Computed values

formula  symmetry  system  theory  remark  result
CdIn2O6Si  P4/mmm  16 GPa  PBE  -  density of states within about 0.2 eV of the Fermi level 0.205 states/eV per atom
Ba2LiOsO6  Fm-3m  +1.5% biaxial strain in the (111) plane, other dimensions held  PBEsol  -  density of states within about 0.2 eV of the Fermi level 0.513 states/eV per atom
Ir7Ni  C2/m  +1.2% isotropic strain within the (100) plane  PBEsol  -  density of states within about 0.2 eV of the Fermi level 1.128 states/eV per atom; energy relative to the unstrained cell 9.347 meV/atom; mean in-plane stress, positive in tension 8.825 GPa
gamma′-CFe4  -  -  PBE  -  density of states within about 0.2 eV of the Fermi level 1.057 states/eV per atom; spin polarisation near the Fermi level -70.53 %; largest spin moment on one atom 3.029 μB
CuNi  P4/mmm  -  WC  -  density of states within about 0.2 eV of the Fermi level 0.954 states/eV per atom; spin polarisation near the Fermi level -60.54 %; largest spin moment on one atom 0.571 μB
Pt3S2Se4  P3m1  +0.5% isotropic strain within the (0001) plane  PBE+D3(BJ)  doubtful  density of states within about 0.2 eV of the Fermi level 0.188 states/eV per atom
B2 AlRu  -  +2.4% [110] uniaxial strain, lateral dimensions fixed  PBE  -  density of states within about 0.2 eV of the Fermi level 0.830 states/eV per atom; mean Fermi velocity 5.317 10⁵ m/s; energy relative to the unstrained cell 8.342 meV/atom; uniaxial stress, positive in tension 7.893 GPa
Ge2Si2W3Zr  Pmm2  -  PBE  -  density of states within about 0.2 eV of the Fermi level 0.456 states/eV per atom
AlCo  C2/m  -  r2SCAN  -  density of states within about 0.2 eV of the Fermi level 0.716 states/eV per atom; spin polarisation near the Fermi level -45.92 %; largest spin moment on one atom 1.298 μB
N3TaW2  I4/mmm  lattice fixed to that of TaNb2N3  r2SCAN  -  density of states within about 0.2 eV of the Fermi level 0.589 states/eV per atom
GaHgO6Sn2  R3  +3% isotropic strain within the (0001) plane  LDA  -  density of states within about 0.2 eV of the Fermi level 0.116 states/eV per atom
Ag3Al2Ni3  R3m  20 GPa  PBEsol  -  density of states within about 0.2 eV of the Fermi level 0.469 states/eV per atom